Simulation summary

Q: What does HSE give for neutral Vac<sub>Al</sub> (next to 4 Cu and 4 Rh) in orthorhombic Al<sub>4</sub>CuRh<sub>3</sub> (Pmmm, no. 47) (simulation box of 32 atoms)?
A: The electronic DOS in a window of about ±0.4 eV centered on the Fermi energy is 0.309 states/eV per atom.

Q: What does HSE give for tetragonal In<sub>2</sub>AgSc<sub>3</sub> (P4/mmm, no. 123)?
A: The electronic DOS in a window of about ±0.4 eV centered on the Fermi energy is 0.549 states/eV per atom.

Q: What does r2SCAN+rVV10 give for MoTe2 (P-6m2) (remark: doubtful)?
A: The hole effective mass (harmonic mean over directions) is 1.849 m0.

Task: estimate the HSE result for a (101)-oriented surface of tetragonal CuNiMg<sub>4</sub> (P4/mcc, no. 124) (4.0 Å slab).
Answer: theoretical E<sub>g</sub> 0.00 eV

Task: estimate the r²SCAN result for tetragonal FeMn<sub>2</sub>Ge (P4/mmm, no. 123) (remark: doubtful: it relaxed to a cell whose proportions differ from the given one's by over 8%).
Answer: electronic DOS in a window of about ±0.4 eV centered on the Fermi energy 0.585 states/eV per atom, spin polarisation in the vicinity of the Fermi level -16.48 % and largest on-site spin moment 3.124 μ_B

Q: What does r2SCAN+SOC give for a (100)-oriented surface of tetragonal AgLaMgSi<sub>2</sub> (I-4m2, no. 119) (4.2 Å slab)?
A: The surface formation energy is 1.16 J/m2.

Task: estimate the PET-OMAD-S (machine-learned potential) result for a (111)-oriented surface of cubic dicalcium stannide (8.6 Å slab).
Answer: surface formation energy 0.44 J/m2

Task: estimate the r²SCAN result for neutral Ti<sub>Ag</sub> (site 2 of 2) in orthorhombic TiAg<sub>2</sub>K<sub>2</sub>Se<sub>4</sub> (C222, no. 21) (simulation box of 36 atoms).
Answer: total spin moment per cell 1 μ_B and largest on-site spin moment 0.435 μ_B